DFT results

Calculations on interstitial H in amorphous InGaZnO4 (cooled at 270 K/ps) (168-atom sample no. 8) with DD-PBE0 + transition-state theory with r2SCAN prefactors (remark: a learned potential made the glass; the activation energy is too high, to judge by measurements; the highest saddle's energy is only estimated) yield an E_a(D) of the defect (q = +1, 100–400 °C) of 1.10 eV and a log10 of the pre-exponential factor of the diffusion coefficient in cm²/s, q = +1, from 100 to 400 °C of -1.7. Calculations on an O vacancy (charge +1; the missing O was bonded to 2 Ga and 1 Zn; nearest metals Zn at 1.6 Å, Ga at 1.7 Å, Ga at 3.1 Å, Ga at 3.3 Å and Ga at 3.3 Å) in a-GaZnO (Ga:Zn = 2:1) with HSE06 on r2SCAN geometries (remark: not checked against measurements; a learned potential made the glass; this form is never the stable one in HSE06) yield a root-mean-square width of the entire electron spin resonance spectrum arising from indium, gallium and hydrogen hyperfine interactions of 55.7 mT, a standard deviation of the full EPR spectrum due to In, Ga and H hyperfine splittings excluding the largest-contributing nucleus of 5.2 mT and an unpaired-spin participation ratio relative to the cell size (about 170 atoms) of 0.037. With HSE06, we obtain for wurtzite AlN alloyed with In and Y at 8.33% and 8.33% of the cation sites, respectively (stress-free, one quasi-random Al40In4Y4N48 cell) (remark: the same calculation in r2SCAN+rVV10 missed its lab check) an electronic dielectric constant in the basal plane of 4.52 and an ion-clamped dielectric constant parallel to c of 4.68. Calculations on the reaction GaCH3* → Ga* + CH3* (decomposition of an adsorbed fragment; the group's CH3 moves to a surface Ge atom that is two bonds from its site) bridging the two atoms of one dimer (Ge and Ge) on Si(001) 2×1 surface with the first layer replaced by Ge, without co-adsorbates (2.36 nm² cell) with r2SCAN+rVV10 (remark: this method missed its lab check on barriers; the surface rearranged as it relaxed) yield an E_a from the start of the path of 0.95 eV and a reverse barrier of 1.61 eV. Calculations on the reaction O-H* + Ru(PhEt)(Et-chd) → O-Ru(PhEt)(Et-chd·H)* (Ru(PhEt)(Et-chd) = (1-ethyl-1,4-cyclohexadiene)(ethylbenzene)ruthenium) on amorphous TiO2 with 4.1×10¹⁴ OH/cm² (1.46 nm² cell) with r2SCAN+rVV10 (remark: this method missed its lab check on barriers; a higher saddle may lie on the way; a lower path may exist; crowded by its periodic images; one patch of a glass that a learned potential made; the saddle covers only part of the step) yield an activation energy E_a referenced to the adsorbed state of 0.77 eV. Calculations on the reaction cyclo[C(CF3)CHC(CF3)OSiO]* → SiOC(CF3)(CHC(CF3)(O))* on Rh(111) with optB88-vdW//rev-vdW-DF2 (remark: the same calculation in rev-vdW-DF2 missed its lab check) yield an activation energy (E_a) relative to the adsorbed reactant state of 0.30 eV. With transition-state theory on r2SCAN+rVV10, we obtain for MoF6 adsorbed on a full inhibitor layer of acetic acid (bound by AcOH + OH* → C2H3O2* + H2O; 5.4 per nm²) on amorphous Al2O3 with 7.2 OH per nm² (1.11 nm² cell, gas at 10 Pa) (remark: not checked against measurements; one patch of a glass that a learned potential made; the reference layer relaxed to a lower form; the slab has a lower form; with estimated vibrations) a log10 of the equilibrium fractional coverage by the intact molecule at 400 °C, ignoring reactions of -9.6. Calculations on the reaction Al(CH3)2* + MoF6* → Al(CH3)2F* + MoF5* on Mo(111) with optB88-vdW//rev-vdW-DF2 (remark: this method puts whole depositions too far uphill) yield a ΔE of reaction with adsorbates at infinite separation of -2.79 eV. Calculations on a C atom (bonded to O and 2 C; C-O 1.31 Å, C-C 1.36 to 1.52 Å) of gaseous hexafluoroacetylacetone (enol) (Hhfac) (isolated molecule) with r2SCAN on r2SCAN+rVV10 geometries yield a Bader effective charge of carbon in the ground state of 0.69 e and a net Bader charge of the core-ionized carbon atom, core-hole charge included of -0.42 e. Calculations on a bilayer of WSSe (S-W-Se from the bottom) on MoSSe (S-Mo-Se from the bottom) in AbA BaB stacking (sites lettered from the bottom, anions in capitals, strained to a common lattice) with rev-vdW-DF2 (remark: not checked against measurements) yield a valence-band maximum (VBM) vs. vacuum above the slab of -4.689 eV and a vacuum-aligned CBM (top-side vacuum reference) of -3.592 eV. With LC-ωPBE-D3(BJ)/SMD//B3LYP-D4 with no outer waters and a literature proton hydration energy, we obtain for the acid–base equilibrium [Al(C2H3O2)(H2O)5]²⁺ ⇌ H⁺ + [Al(C2H3O2)(OH)(H2O)4]⁺ in aqueous medium (ligand, in any protonation state: acetate) (remark: the same calculation in ωB97M-V/SMD missed its lab check; the method's mean absolute error on like measurements is 4.1 log units) an acid ionization constant (pK_a) at 25 °C of 2.8. With rev-vdW-DF2, we obtain for CH3CHCH* on Co(0001) (remark: this method missed its lab check) an energy of formation from CH4(g) and H2(g) of 2.21 eV.